Computed values

At the HSE06 + spin-orbit coupling level, hole transport in AsF6Na in Fm-3m, #225 (remark: The holes are so heavy that they may hop rather than move in bands, which the calculation assumes) shows a Seebeck coefficient at 900 K and a carrier concentration of 1e+18 cm⁻³ of 911 μV/K, a Seebeck coefficient at 900 K and a carrier concentration of 1e+19 cm⁻³ of 713 μV/K, a Seebeck coefficient at 900 K and a carrier concentration of 1e+20 cm⁻³ of 514 μV/K and a Seebeck coefficient at 900 K and a carrier concentration of 1e+21 cm⁻³ of 315 μV/K. According to HSE06 + spin-orbit coupling, hole transport in Sr2ZnWO6 (strontium zinc tungsten oxide) in Fm-3m, #225 has a Seebeck coefficient at 900 K and a carrier concentration of 1e+18 cm⁻³ of 838 μV/K, a Seebeck coefficient at 900 K and a carrier concentration of 1e+19 cm⁻³ of 640 μV/K, a Seebeck coefficient at 900 K and a carrier concentration of 1e+20 cm⁻³ of 442 μV/K and a Seebeck coefficient at 900 K and a carrier concentration of 1e+21 cm⁻³ of 248 μV/K. According to HSE06 + spin-orbit coupling, hole transport in C5H4Cl2Cu3N3 in P21/m, #11 (remark: The holes are so heavy that they may hop rather than move in bands, which the calculation assumes) has a Seebeck coefficient at 900 K and a carrier concentration of 1e+18 cm⁻³ of 796 μV/K, a Seebeck coefficient at 900 K and a carrier concentration of 1e+19 cm⁻³ of 598 μV/K, a Seebeck coefficient at 900 K and a carrier concentration of 1e+20 cm⁻³ of 399 μV/K and a Seebeck coefficient at 900 K and a carrier concentration of 1e+21 cm⁻³ of 194 μV/K. According to r²SCAN + spin-orbit coupling, hole transport in Ba8Bi4O17 (barium bismuth oxide) in P1, #1 (remark: The undoped crystal's own electrons and holes change the coefficient by 10 μV/K or more up to 10¹⁸ per cm³ at 900 K, and the second set's often at heavier doping and lower temperature too. Those values hang on the gap, and on giving electrons and holes the same relaxation time. r2SCAN usually makes a gap too narrow. HSE06 gives these bands a gap of 1.60 eV) has a Seebeck coefficient at 900 K and a carrier concentration of 1e+18 cm⁻³ of 562 μV/K, a Seebeck coefficient at 900 K and a carrier concentration of 1e+19 cm⁻³ of 388 μV/K, a Seebeck coefficient at 900 K and a carrier concentration of 1e+20 cm⁻³ of 190 μV/K and a Seebeck coefficient at 900 K and a carrier concentration of 1e+21 cm⁻³ of 13 μV/K. At the HSE06 + spin-orbit coupling level, conduction electrons in AgFSrTe in P4/nmm, #129 shows a Seebeck coefficient at 900 K and a carrier concentration of 1e+18 cm⁻³ of -464 μV/K, a Seebeck coefficient at 900 K and a carrier concentration of 1e+19 cm⁻³ of -270 μV/K and a Seebeck coefficient at 900 K and a carrier concentration of 1e+20 cm⁻³ of -108 μV/K. According to HSE06 + spin-orbit coupling, hole transport in monoclinic HO2Y has a Seebeck coefficient at 900 K and a carrier concentration of 1e+18 cm⁻³ of 745 μV/K, a Seebeck coefficient at 900 K and a carrier concentration of 1e+19 cm⁻³ of 546 μV/K, a Seebeck coefficient at 900 K and a carrier concentration of 1e+20 cm⁻³ of 350 μV/K and a Seebeck coefficient at 900 K and a carrier concentration of 1e+21 cm⁻³ of 172 μV/K. At the HSE06 + spin-orbit coupling level, hole transport in AsGa3Se3 in Cm, #8 shows a Seebeck coefficient at 900 K and a carrier concentration of 1e+18 cm⁻³ of 678 μV/K, a Seebeck coefficient at 900 K and a carrier concentration of 1e+19 cm⁻³ of 481 μV/K, a Seebeck coefficient at 900 K and a carrier concentration of 1e+20 cm⁻³ of 283 μV/K and a Seebeck coefficient at 900 K and a carrier concentration of 1e+21 cm⁻³ of 86 μV/K. At the HSE06 + spin-orbit coupling level, electrons in Na2Cd3(P2O7)2 in P-1 shows a Seebeck coefficient at 900 K and a carrier concentration of 1e+18 cm⁻³ of -540 μV/K, a Seebeck coefficient at 900 K and a carrier concentration of 1e+19 cm⁻³ of -343 μV/K and a Seebeck coefficient at 900 K and a carrier concentration of 1e+20 cm⁻³ of -160 μV/K. At the r²SCAN + spin-orbit coupling level, conduction electrons in AgPdRhO4 (silver palladium rhodium oxide) in Imma, #74 (remark: The undoped crystal's own electrons and holes change the coefficient by 10 μV/K or more up to 10¹⁸ per cm³ at 300 K, up to 10¹⁹ at 600 K and up to 10²⁰ at 900 K, and the second set's often at heavier doping and lower temperature too. Those values hang on the gap, and on giving electrons and holes the same relaxation time. r2SCAN usually makes a gap too narrow. HSE06 gives these bands a gap of 1.21 eV) shows a Seebeck coefficient at 900 K and a carrier concentration of 1e+18 cm⁻³ of -138 μV/K, a Seebeck coefficient at 900 K and a carrier concentration of 1e+19 cm⁻³ of -146 μV/K, a Seebeck coefficient at 900 K and a carrier concentration of 1e+20 cm⁻³ of -198 μV/K and a Seebeck coefficient at 900 K and a carrier concentration of 1e+21 cm⁻³ of -153 μV/K. According to HSE06 + spin-orbit coupling, conduction electrons in SrZn2As2 (strontium zinc arsenide) in P-3m1, #164 has a Seebeck coefficient at 900 K and a carrier concentration of 1e+18 cm⁻³ of -591 μV/K, a Seebeck coefficient at 900 K and a carrier concentration of 1e+19 cm⁻³ of -398 μV/K, a Seebeck coefficient at 900 K and a carrier concentration of 1e+20 cm⁻³ of -221 μV/K and a Seebeck coefficient at 900 K and a carrier concentration of 1e+21 cm⁻³ of -93 μV/K. According to HSE06 + spin-orbit coupling, conduction electrons in monoclinic Ba2BiO6Sb has a Seebeck coefficient at 900 K and a carrier concentration of 1e+18 cm⁻³ of -640 μV/K, a Seebeck coefficient at 900 K and a carrier concentration of 1e+19 cm⁻³ of -443 μV/K, a Seebeck coefficient at 900 K and a carrier concentration of 1e+20 cm⁻³ of -255 μV/K and a Seebeck coefficient at 900 K and a carrier concentration of 1e+21 cm⁻³ of -104 μV/K. At the r²SCAN + spin-orbit coupling level, hole transport in Ca2ClN in R-3m, #166 (remark: The holes are so heavy that they may hop rather than move in bands, which the calculation assumes) shows a Seebeck coefficient at 900 K and a carrier concentration of 1e+18 cm⁻³ of 931 μV/K, a Seebeck coefficient at 900 K and a carrier concentration of 1e+19 cm⁻³ of 732 μV/K, a Seebeck coefficient at 900 K and a carrier concentration of 1e+20 cm⁻³ of 534 μV/K and a Seebeck coefficient at 900 K and a carrier concentration of 1e+21 cm⁻³ of 336 μV/K. According to r²SCAN + spin-orbit coupling, hole transport in CaMgGe (calcium magnesium germanide) in P-62m, #189 (remark: The undoped crystal's own electrons and holes change the coefficient by 10 μV/K or more up to 10¹⁸ per cm³ at 300 K, up to 10¹⁹ at 600 K and up to 10²⁰ at 900 K, and the second set's often at heavier doping and lower temperature too. Those values, of which some even have their sign reversed, hang on the gap, and on giving electrons and holes the same relaxation time. r2SCAN usually makes a gap too narrow. HSE06 gives these bands a gap of 0.24 eV) has a Seebeck coefficient at 900 K and a carrier concentration of 1e+18 cm⁻³ of -68 μV/K, a Seebeck coefficient at 900 K and a carrier concentration of 1e+19 cm⁻³ of 8 μV/K, a Seebeck coefficient at 900 K and a carrier concentration of 1e+20 cm⁻³ of 174 μV/K and a Seebeck coefficient at 900 K and a carrier concentration of 1e+21 cm⁻³ of 100 μV/K. At the HSE06 + spin-orbit coupling level, hole transport in CaO8Si3Zn in P-1, #2 (remark: The holes are so heavy that they may hop rather than move in bands, which the calculation assumes) shows a Seebeck coefficient at 900 K and a carrier concentration of 1e+18 cm⁻³ of 799 μV/K, a Seebeck coefficient at 900 K and a carrier concentration of 1e+19 cm⁻³ of 600 μV/K, a Seebeck coefficient at 900 K and a carrier concentration of 1e+20 cm⁻³ of 402 μV/K and a Seebeck coefficient at 900 K and a carrier concentration of 1e+21 cm⁻³ of 200 μV/K. At the r²SCAN + spin-orbit coupling level, conduction electrons in CoP3Si3 in P21, #4 shows a Seebeck coefficient at 900 K and a carrier concentration of 1e+18 cm⁻³ of -761 μV/K, a Seebeck coefficient at 900 K and a carrier concentration of 1e+19 cm⁻³ of -568 μV/K, a Seebeck coefficient at 900 K and a carrier concentration of 1e+20 cm⁻³ of -370 μV/K and a Seebeck coefficient at 900 K and a carrier concentration of 1e+21 cm⁻³ of -175 μV/K. At the r²SCAN + spin-orbit coupling level, conduction electrons in MoS2 (molybdenum sulfide) in P63/mmc, #194 shows a Seebeck coefficient at 900 K and a carrier concentration of 1e+18 cm⁻³ of -758 μV/K, a Seebeck coefficient at 900 K and a carrier concentration of 1e+19 cm⁻³ of -566 μV/K, a Seebeck coefficient at 900 K and a carrier concentration of 1e+20 cm⁻³ of -369 μV/K and a Seebeck coefficient at 900 K and a carrier concentration of 1e+21 cm⁻³ of -182 μV/K.